Calculated properties

Calculations on the (110) surface of BaCa2Au2 in Cmc2_1 (8.3 Å thick film) with mBEEF (remark: doubtful: it includes the strain energy of another functional's geometry) yield a surface energy of 0.6 J/m2.

Calculations on the (101) surface of Sc4ZrCu5 in P4/mmm (12.6 Å thick film) with DFT-HSE06 (remark: doubtful: it includes the strain energy of another functional's geometry) yield a surface energy of 1.7 J/m2.

With r²SCAN+D3(BJ)-ATM+SOC, we obtain for the (001) surface of Mg3WN3 in Cmcm (8.9 Å thick film) a surface energy of 1.3 J/m2.

With DFT-PBEsol, we obtain for the (100) surface of TiNbMoCo in Imm2 (11.1 Å thick film) a surface energy of 2.7 J/m2.

Calculations on the (100) surface of K2NiF4-type Ba2ZrO4 (4.2 Å thick film) with DFT-HSE06 yield a surface energy of 0.7 J/m2.

With MACE-MPA-0 (machine-learned potential), we obtain for the (110) surface of Sr2Ca2In2N in I4_1/amd (7.3 Å thick film) a surface energy of 0.6 J/m2.

With DFT (LDA), we obtain for the (10-10) surface of pentacopper silicide in P-62m (15.2 Å thick film) (remark: doubtful: it includes the strain energy of another functional's geometry) a surface energy of 1.8 J/m2.

With DFT-r2SCAN, we obtain for the (001) surface of BaIn in Cmcm (5.5 Å film) a surface energy of 0.5 J/m2.

Calculations on the (100) surface of Y2Pd2Au in P4/mbm (7.4 Å thick film) with DFT-HSE06 (remark: doubtful: it includes the strain energy of another functional's geometry) yield a surface energy of 1.3 J/m2.

With BEEF-vdW, we obtain for the (11-20) surface of Ga2Al2N3P in R3m (8.2 Å film) (remark: doubtful: it includes the strain energy of another functional's geometry) a surface energy of 0.9 J/m2.

Calculations on the (10-10) surface of NbCu2 in P63/mmc (4.2 Å film) with DFT-PBEsol yield a surface energy of 2.1 J/m2.

With GAM, we obtain for the (010) surface of YPd3Au4 in Immm (10.3 Å thick film) (remark: doubtful: it includes the strain energy of another functional's geometry) a surface energy of 1.0 J/m2.

With DFT-PBEsol, we obtain for the (110) surface of MnFe2PdNi2 in P4mm (3.7 Å thick film) a surface energy of 2.2 J/m2.

Calculations on the (010) surface of Lu2Si2O7 in P21/c (15.9 Å film) with SevenNet-l3i5 (machine-learned potential) yield a surface energy of 1.0 J/m2.

Calculations on the (10-10) surface of Ag3CuIn3 in P6_3/mmc (14.4 Å thick film) with DFT-r2SCAN yield a surface energy of 0.6 J/m2.

With DFT-HSE06, we obtain for the (11-20) surface of Sc2N in P6_3mc (8.0 Å thick film) (remark: doubtful: it includes the strain energy of another functional's geometry) a surface energy of 1.7 J/m2.